[r2SCAN meta-GGA] amorphous InGaZnO4, O atom (bonded to 1 In, 1 Ga and 2 Zn; 3.96 Å from the defect) at interstitial H (charge +1; as a hydroxyl; nearest metals Zn at 2.3 Å, Ga at 2.4 Å, Zn at 2.8 Å, In at 3.0 Å and Ga at 3.1 Å) (remark: such values missed their lab check; a learned potential made the glass; the structure isn't a minimum in HSE06; includes a lasting rearrangement of the glass): quadrupole coupling C_Q of ¹⁷O = -3.64 MHz, field-gradient asymmetry η = 0.51
[LAK on r²SCAN geometries] non-crystalline In–Ga–Zn oxide with [In]:[Ga]:[Zn] = 1:2:1, O atom (bonded to 1 In and 2 Ga at 1.87 to 2.11 Å), no defects, quench #4 (remark: such values missed their lab check; a learned potential made the glass): quadrupole coupling C_Q of ¹⁷O = 6.36 MHz
[LAK on r²SCAN geometries] non-crystalline In–Ga–Zn oxide with [In]:[Ga]:[Zn] = 2:1:1, O atom (bonded to 1 In, 2 Ga and 1 Zn at 1.91 to 2.31 Å), no defects, quench #1 (remark: such values missed their lab check; a learned potential made the glass): quadrupole coupling C_Q of ¹⁷O = 2.36 MHz
[HSE06 on r²SCAN geometries] amorphous Ga-Zn oxide (Ga:Zn = 1:2), O atom (bonded to 1 Ga and 3 Zn; 3.26 Å from the defect) at an O vacancy holding one H (charge +1; as H on metal; the missing O was bonded to 2 Ga and 2 Zn; nearest metals Ga at 1.7 Å, Zn at 2.5 Å, Zn at 2.7 Å, Zn at 3.4 Å and Ga at 3.6 Å) (remark: such values missed their lab check; a learned potential made the glass; includes a lasting rearrangement of the glass): quadrupole coupling C_Q of ¹⁷O = 3.01 MHz
[HSE06 on r²SCAN geometries] amorphous In-Ga-Zn oxide (In:Ga:Zn = 4:2:3), O atom (bonded to 1 In, 1 Ga and 2 Zn; 2.94 Å from the defect) at an O vacancy holding two H (charge +2; as one H on metal and a hydroxyl; the missing O was bonded to 3 In; nearest metals In at 2.0 Å, In at 2.2 Å, In at 2.2 Å, Ga at 3.0 Å and Zn at 3.1 Å) (remark: such values missed their lab check; a learned potential made the glass): quadrupole coupling C_Q of ¹⁷O = 3.27 MHz
[LAK on r²SCAN geometries] non-crystalline In–Ga–Zn oxide with [In]:[Ga]:[Zn] = 5:1:6, O atom (bonded to 1 Ga and 2 Zn at 1.82 to 1.95 Å), no defects, quench #3 (remark: such values missed their lab check; a learned potential made the glass): quadrupole coupling C_Q of ¹⁷O = 3.20 MHz
[LAK on r²SCAN geometries] non-crystalline In–Ga–Zn oxide with [In]:[Ga]:[Zn] = 1:1:2, O atom (bonded to 2 Ga and 2 Zn at 1.86 to 2.14 Å), no defects, quench #3 (remark: such values missed their lab check; a learned potential made the glass): quadrupole coupling C_Q of ¹⁷O = 3.06 MHz